Simulation summary

BaPdZn2 (Cmcm) was studied in SevenNet-0 (machine-learned potential) (remark: doubtful: it relaxed to a cell whose proportions differ from the given one's by over 8%), where its arithmetic mean of the Voigt and Reuss shear moduli equals 11.09 GPa, its E_VRH equals 30.62 GPa, its isotropic Poisson ratio (VRH) equals 0.380, its polycrystalline P-wave velocity equals 2.990 km/s, its transverse acoustic velocity vT in polycrystalline form equals 1.316 km/s and its elastic Debye temperature θD equals 152.8 K.
SnGe2SiSeS7 (P1) was studied in HSE06, where its K0 equals 20 GPa.